First-principles data

compound, functional, remark, "permeation barrier across the sheet, referenced to the landing site [eV]"
single K atom on freestanding 1H-phase MoS2 monolayer with both S atoms removed from each of two neighbouring columns, rev-vdW-DF2 on r2SCAN+rVV10 geometries, not checked against measurements, 5.24